YGaCO (R-3m, rhombohedral), uniaxial strain ∥ [1-100]: -4.5%, transverse dimensions constant; DD-r2SCANH; calculated band-gap energy: 1.48 eV
InAlGaP<sub>3</sub> (indium aluminum gallium phosphide) (Cc, monoclinic); HSE06; calculated band-gap energy: 2.30 eV
CO2 (C2), -3% biaxial strain in the (001) plane, other dimensions held; r2SCAN; calculated band-gap energy: 8.86 eV
CaNiSi<sub>2</sub> (calcium nickel silicide) (R3m, rhombohedral); HSE06; calculated band-gap energy: 0.00 eV
KPt2Se3 (R-3m), on the lattice of RbPt2Se3; HSE06; calculated band-gap energy: 1.83 eV
SrCa<sub>5</sub>O<sub>6</sub> (strontium calcium oxide) (C2/m, monoclinic), ε<sub>biax</sub> = -1% in the (001) plane; HISS; calculated band-gap energy: 6.03 eV
Sr<sub>2</sub>HfPtO<sub>6</sub> (strontium hafnium platinum oxide) (C2/m, monoclinic), ε<sub>biax</sub> = -1.5% in the (001) plane; HSE06; calculated band-gap energy: 3.49 eV
YNbO<sub>4</sub> (yttrium niobium oxide) (C2/m, monoclinic); LDA; calculated band-gap energy: 3.32 eV; vs experiment: YNbO4 (C2/c): band gap = 4.1 eV